{"formula": "zirconium dioxide", "sg": "P4_2/nmc", "case": "Ag at the Zr position", "xc": "r2SCAN meta-GGA", "Q_Bader(Ag), q = +1 [e]": 1.30}
{"formula": "zinc blende aluminum phosphide", "case": "Ag at an interstitial site", "xc": "r2SCAN meta-GGA", "Q_Bader(Ag), q = +1 [e]": -0.01}